HSE06 run on LaSSe2Yb (Cmc2_1, no. 36), +1.5% uniaxial strain along [010] finished: longest Se–X distance (X = first-shell neighbor) = 2.955 Å, average transverse strain = -0.452 %
r2SCAN run on ordered InTe0.5Se0.5 (Fmmm, no. 69) finished: longest Se–X distance (X = first-shell neighbor) = 2.630 Å
r²SCAN+D3(BJ) run on Se8VW3 (Pmm2, no. 25) finished: longest Se–X distance (X = first-shell neighbor) = 2.532 Å
r²SCAN+D3(BJ) run on BrIrSe (Pmmn, no. 59), at 3 GPa finished: longest Se–X distance (X = first-shell neighbor) = 2.481 Å, relative volume change = -7.321 %
HSE06 run on ordered MgSe0.125Te0.875 (Fmm2, no. 42), +0.75% biaxial strain in the (100) plane finished: longest Se–X distance (X = first-shell neighbor) = 2.618 Å, strain perpendicular to the (100) plane = -0.653 %
r2SCAN run on Y4GeBiSe2 (Imma) finished: longest Se–X distance (X = first-shell neighbor) = 3.077 Å
r2SCAN run on SSe2TeZn4 (Cm, no. 8), -2.4% uniaxial strain along [010] finished: longest Se–X distance (X = first-shell neighbor) = 2.492 Å, average transverse strain = 0.659 %
HSE06 run on SeTeZr (I2_12_12_1, no. 24), +0.5% uniaxial strain along [010] finished: longest Se–X distance (X = first-shell neighbor) = 2.530 Å, average transverse strain = -0.100 %
HSE06+D3 run on indium(II) selenide (C2/m, no. 12), -0.5% biaxial strain in the (100) plane finished: longest Se–X distance (X = first-shell neighbor) = 2.674 Å, strain perpendicular to the (100) plane = 0.082 %
r2SCAN run on Ga2TeSe2 (P1), +1.2% biaxial strain in the (001) plane finished: longest Se–X distance (X = first-shell neighbor) = 2.494 Å, strain perpendicular to the (001) plane = -0.340 %
HSE06+D3 run on BiS2Sb3Se2Te2 (Pm, no. 6), -3.6% uniaxial strain along [100] finished: longest Se–X distance (X = first-shell neighbor) = 3.041 Å, average transverse strain = 1.145 %
HSE06+D3 run on C4H8N2O2Se (P-1), -0.5% biaxial strain in the (010) plane finished: longest Se–X distance (X = first-shell neighbor) = 1.931 Å, strain perpendicular to the (010) plane = 0.787 %
HSE06 run on Cu2MnS3SeSi (Cm, no. 8), at 2.5 GPa finished: longest Se–X distance (X = first-shell neighbor) = 2.538 Å, relative volume change = -3.173 %
r²SCAN+rVV10 run on beta-stannous selenide, +2% uniaxial strain along [001] finished: longest Se–X distance (X = first-shell neighbor) = 3.023 Å, average transverse strain = -0.519 %
HSE06 run on GaSe2 (P1, no. 1), +1.6% uniaxial strain along [100] finished: longest Se–X distance (X = first-shell neighbor) = 2.511 Å
HSE06 run on Ge3PbSSe3 (Cm, no. 8), -0.75% uniaxial strain along [010] finished: longest Se–X distance (X = first-shell neighbor) = 3.433 Å, average transverse strain = 0.335 %